amorphous Ga-Zn oxide (Ga:Zn = 2:1), Ga atom (bonded to 4 O; 3.34 Å from the defect) at an O vacancy holding one H (charge -1; as H on metal; the missing O was bonded to 2 Ga and 1 Zn; nearest metals Ga at 1.8 Å, Ga at 1.9 Å, Ga at 3.1 Å, Ga at 3.1 Å and Zn at 3.3 Å)
functional: r2SCAN
remark: not checked against measurements; a learned potential made the glass; metals trap two of the electrons; without the cell's charged background, about 0.2 eV higher per unit of positive charge; with the core hole its sign may differ
initial-state Ga 1s binding-energy shift (relative to its element's mean in the defect-free film): -0.10 eV
initial-state Ga 1s binding-energy shift (relative to the same atom without the defect): 0.01 eV

a-Ga-Zn-O (cation ratio Ga:Zn = 1:1), Ga atom (bonded to 4 O; 3.87 Å from the defect) at an O vacancy holding one H (charge +1; as H on metal; the missing O was bonded to 1 Ga and 2 Zn; nearest metals Zn at 1.6 Å, Zn at 1.9 Å, Ga at 2.8 Å, Ga at 3.2 Å and Ga at 3.4 Å)
functional: r2SCAN
remark: not checked against measurements; a learned potential made the glass; includes a lasting rearrangement of the glass; without the cell's charged background, about 0.2 eV higher per unit of positive charge; with the core hole its sign may differ
initial-state Ga 1s binding-energy shift (relative to its element's mean in the defect-free film): -0.07 eV
initial-state Ga 1s binding-energy shift (relative to the same atom without the defect): -0.09 eV

amorphous In-Ga oxide (In:Ga = 1:5), Ga atom (bonded to 4 O; 2.74 Å from the defect) at an O vacancy holding one H (charge +1; as H on metal; the missing O was bonded to 1 In and 2 Ga; nearest metals Ga at 1.7 Å, In at 2.2 Å, Ga at 2.8 Å, Ga at 3.0 Å and Ga at 3.3 Å)
functional: r2SCAN
remark: not checked against measurements; a learned potential made the glass; includes a lasting rearrangement of the glass; without the cell's charged background, about 0.2 eV higher per unit of positive charge; with the core hole its sign may differ
initial-state Ga 1s binding-energy shift (relative to its element's mean in the defect-free film): 0.12 eV
initial-state Ga 1s binding-energy shift (relative to the same atom without the defect): 0.16 eV

a-Ga-Zn-O (cation ratio Ga:Zn = 5:1), Ga atom (with a share of the trapped electrons; neighbours O at 1.87, 1.91 and 1.97 Å; nearest metal Ga at 2.40 Å; 1.56 Å from the defect) at an O vacancy holding one H (charge -1; as H on metal; the missing O was bonded to 3 Ga; nearest metals Ga at 1.6 Å, Ga at 1.7 Å, Ga at 2.1 Å, Ga at 3.2 Å and Ga at 3.6 Å)
functional: r2SCAN
remark: not checked against measurements; a learned potential made the glass; metals trap two of the electrons; without the cell's charged background, about 0.2 eV higher per unit of positive charge; with the core hole its sign may differ
initial-state Ga 1s binding-energy shift (relative to its element's mean in the defect-free film): 0.13 eV
initial-state Ga 1s binding-energy shift (relative to the same atom without the defect): 0.36 eV

a-In-Ga-O (cation ratio In:Ga = 1:2), Ga atom (neighbours O at 1.81, 1.86 and 1.93 Å; H at 1.58 Å; nearest metal Ga at 3.18 Å; 1.58 Å from the defect) at an O vacancy holding one H (charge -1; as H on metal; the missing O was bonded to 2 In and 1 Ga; nearest metals Ga at 1.6 Å, In at 2.4 Å, In at 2.5 Å, Ga at 3.2 Å and Ga at 3.4 Å)
functional: r2SCAN
remark: not checked against measurements; a learned potential made the glass; metals trap two of the electrons, and in HSE06 such forms are almost never as stable as charge +1; includes a lasting rearrangement of the glass; without the cell's charged background, about 0.2 eV higher per unit of positive charge; with the core hole its sign may differ
initial-state Ga 1s binding-energy shift (relative to its element's mean in the defect-free film): 0.34 eV
initial-state Ga 1s binding-energy shift (relative to the same atom without the defect): 0.70 eV

amorphous Ga-Zn oxide (Ga:Zn = 1:2), Ga atom (neighbours O at 1.79, 1.85, 1.86 and 1.90 Å; nearest metal Ga at 2.77 Å), defect-free, quenched sample 6
functional: r2SCAN
remark: not checked against measurements; a learned potential made the glass
initial-state Ga 1s binding-energy shift (relative to its element's mean in the defect-free film): -0.19 eV

a-In–Ga–Zn–O with cation ratio In:Ga:Zn = 1:2:1, Ga atom (bonded to 4 O; 3.06 Å from the defect) at an O vacancy (charge +2; the missing O was bonded to 1 In, 1 Ga and 1 Zn; nearest metals Zn at 2.4 Å, Ga at 2.8 Å, In at 2.9 Å, Ga at 3.1 Å and Ga at 3.2 Å)
functional: r2SCAN
remark: not checked against measurements; a learned potential made the glass; without the cell's charged background, about 0.2 eV higher per unit of positive charge; with the core hole its sign may differ
initial-state Ga 1s binding-energy shift (relative to its element's mean in the defect-free film): -0.12 eV
initial-state Ga 1s binding-energy shift (relative to the same atom without the defect): 0.06 eV

amorphous Ga2O3, Ga atom (bonded to 4 O; 2.99 Å from the defect) at an O vacancy with one H 2.3 Å away (charge -1; as H on metal; the missing O was bonded to 3 Ga; the metals nearest to the vacant site are Ga at 1.0 Å, Ga at 1.7 Å, Ga at 3.0 Å, Ga at 3.5 Å and Ga at 3.6 Å)
functional: r2SCAN
remark: not checked against measurements; a learned potential made the glass; metals trap two of the electrons; includes a lasting rearrangement of the glass; without the cell's charged background, about 0.2 eV higher per unit of positive charge; with the core hole its sign may differ
initial-state Ga 1s binding-energy shift (relative to its element's mean in the defect-free film): -0.13 eV
initial-state Ga 1s binding-energy shift (relative to the same atom without the defect): -0.23 eV

amorphous In-Ga-Zn oxide (In:Ga:Zn = 1:4:1), Ga atom (bonded to 5 O; 2.72 Å from the defect) at interstitial H (charge -1; as a hydroxyl; nearest metals Ga at 2.5 Å, Ga at 2.5 Å, Ga at 2.7 Å, Ga at 2.9 Å and Zn at 2.9 Å)
functional: r2SCAN
remark: not checked against measurements; a learned potential made the glass; metals trap two of the electrons, and in HSE06 such forms are almost never as stable as charge +1; includes a lasting rearrangement of the glass; without the cell's charged background, about 0.2 eV higher per unit of positive charge; with the core hole its sign may differ
initial-state Ga 1s binding-energy shift (relative to its element's mean in the defect-free film): -0.64 eV
initial-state Ga 1s binding-energy shift (relative to the same atom without the defect): -0.18 eV

amorphous In-Ga oxide (In:Ga = 1:1), Ga atom (bonded to 4 O; to 5 O without the defect; 2.15 Å from the defect) at an O vacancy holding one H (charge +1; as H on metal; the missing O was bonded to 1 In and 2 Ga; nearest metals Ga at 1.6 Å, In at 2.1 Å, Ga at 2.1 Å, In at 3.5 Å and Ga at 3.7 Å)
functional: r2SCAN
remark: not checked against measurements; a learned potential made the glass; without the cell's charged background, about 0.2 eV higher per unit of positive charge; with the core hole its sign may differ
initial-state Ga 1s binding-energy shift (relative to its element's mean in the defect-free film): 0.29 eV
initial-state Ga 1s binding-energy shift (relative to the same atom without the defect): 0.26 eV